DFT results

With HSE06 on r2SCAN+rVV10 geometries, we obtain for an unsupported (001) nanosheet comprising 3 cationic layers of orthorhombic Pca21-HfO$_2$ (polar axis c, with 1 × (F⁻ added on the positive face and O replaced by F on the negative face) per 26 Å² cell) (remark: not checked against measurements) an E$_{surf}$ (mean of both faces, relative to the crystal and free HF and H2O at 0 K) of 1.06 J m⁻², a ΔE vs. bulk m-phase (P21/c) and free HF and H$_2$O at 0 K of 649.9 meV per cation, a ΔE$_{bulk}$ of the parent phase relative to the m-phase (P21/c) of 72.4 meV per cation, a surface charge-pair formation energy E$_f$ with respect to the clean film (per pair, HF in, H$_2$O out, favorable if negative) of -3.958 eV, a vacuum level on the side the polarization points toward minus that on the opposite side of -1.41 eV and a change in ionization potential relative to the bare film (from the bulk VBM, averaged over both surfaces) of -0.08 eV.
Calculations on a free-standing (101) film of 6 cation layers cut from tetragonal (P42/nmc) Hf0.5Zr0.5O2 (indexed on a 3.6 × 3.6 × 5.2 Å cell, Hf and Zr in alternate planes, with 2 H2O taken up on each face per 45 Å² cell) with r2SCAN+rVV10 (remark: this method missed its lab check) yield an E$_{surf}$ (mean of both faces, relative to the crystal and free H2O at 0 K) of 0.43 J m⁻² and an E$_{ads}$ per H$_2$O on the clean slab (negative if exothermic) of -1.515 eV.
Calculations on a free-standing (010) slab of monoclinic (P21/c) ZrO$_2$ with 6 cation layers (bare) with r2SCAN on r2SCAN+rVV10 geometries (remark: not checked against measurements) yield an E$_{surf}$ (mean of both faces) of 1.39 J m⁻², a ΔE vs. bulk monoclinic (P21/c) of 386.9 meV per cation and an absolute vacuum-level difference between the two surfaces of 0.00 eV.
Calculations on the 3-cation-layer free-standing (110) slab of α-PbO$_2$-structured SnO$_2$ (Pbcn) (indexed on a 4.7 × 5.7 × 5.2 Å cell, bare) with r2SCAN on r2SCAN+rVV10 geometries (remark: not checked against measurements) yield an E$_{surf}$ (mean of both faces) of 1.50 J m⁻², an E − E$_{bulk}$(rutile, P42/mnm) of 655.3 meV per cation, an excess energy of the underlying bulk polymorph over bulk rutile (P42/mnm) of 50.4 meV per cation and an absolute vacuum-level difference between the two surfaces of 0.00 eV.